DFT results

- RbKS3 (Cmc21): WC calculated direct band gap 1.357 eV
- trigonal LaYO3 (No. 156), biaxially strained by +3% in the (0001) plane: GW (G0W0@PBE) calculated direct band gap 5.769 eV